rhombohedral K₂CdSe₂O₆ (space group R-3m) / PBEsol / static permittivity 9.9
InGaZnO4 (space group R3m), +2.4% biaxial strain in the (0001) plane, other dimensions held / PBE / energy relative to the unstrained cell 14.38 meV/atom / mean in-plane stress, positive in tension 7.451 GPa
hexagonal PdRuSi (space group P-62m), (0001) biaxial strain, ε = +2% / PBEsol / density of states within about 0.2 eV of the Fermi level 0.913 states/eV per atom / spin polarisation near the Fermi level -8.06 % / largest spin moment on one atom 0.233 μB / energy relative to the unstrained cell 7.138 meV/atom / mean in-plane stress, positive in tension 4.192 GPa
orthorhombic Na₂NiO₂ (space group Immm), +1% strain applied along the [100] axis / PBEsol / theoretical band gap 0.56 eV